Calculated properties

## LiMnFeO₃ (Cm, no. 8)
r2SCAN+U results
E_f: -1.92 eV per atom

## BiFeO4 (P2/c)
r2SCAN+U results
E_f: -1.28 eV per atom

## Cd₂Sc₂O₅ (Amm2, no. 38)
DFT (r2SCAN) results
E_f: -2.67 eV per atom

## W2C (Pbcn)
DFT (r2SCAN) results
E_f: -0.01 eV per atom
measured: W2C (P-3m1): formation enthalpy = -26.4 kJ/mol (298 K)

## FePdGe₂ (P2₁/m, no. 11)
DFT (r2SCAN) results
E_f: -0.17 eV per atom

## Cu4O3 (I41/amd)
DFT (r2SCAN) results
E_f: -0.65 eV per atom

## SnNb₂O₇ (Cm, no. 8)
DFT (r2SCAN) results
E_f: -2.52 eV per atom

## Ti3Mo18Re6Se32 (R3)
DFT (PBEsol) results
E_f: -0.57 eV per atom

## SiAs₂Se₇ (P2/c, no. 13)
r2SCAN+rVV10 results
E_f: -0.13 eV per atom

## Ti₅Fe₆Ga (Cmmm, no. 65)
DFT (r2SCAN) results
E_f: -0.21 eV per atom

## BiMoO3 (P-1)
r2SCAN+rVV10 results
E_f: -1.72 eV per atom

## Cu₂MoO₅ (I4₁/a, no. 88)
DFT (r2SCAN) results
E_f: -1.37 eV per atom